compound  symmetry  case  functional  remark  dissociation barrier of adsorbed H₂ (RPBE) [eV]  dissociative chemisorption energy of H₂ with fragments on neighbouring sites at the RPBE level [eV]
FeRh₆Ga₅  Cmmm, No. 65  (010) facet  RPBE  on (010), next to Rh  0.08  -0.14